First-principles data

r²SCAN gives an O atom (bonded to 2 In, 1 Ga and 1 Zn at 1.82 to 2.53 Å) in underdense amorphous InGaZnO₄ of density 5.24 g/cm³ (sample 8, generated by quenching, no defect introduced) (remark: such values missed their lab check; a learned potential made the glass) a ¹⁷O quadrupole coupling constant (C_Q) of -2.02 MHz and an EFG asymmetry parameter η of 0.88. r²SCAN predicts that an O atom (bonded to 3 In and 1 Zn; 2.50 Å from the defect) at an O vacancy holding one H (charge +1; as H on metal; the missing O was bonded to 2 In, 1 Ga and 1 Zn; nearest metals Ga at 1.8 Å, In at 2.1 Å, Zn at 2.5 Å, In at 2.5 Å and In at 3.6 Å) in amorphous oxide with a metal composition of In:Ga:Zn = 2:3:1 (remark: such values missed their lab check; a learned potential made the glass) has a ¹⁷O quadrupole coupling constant (C_Q) of 2.96 MHz and an EFG asymmetry parameter η of 0.66.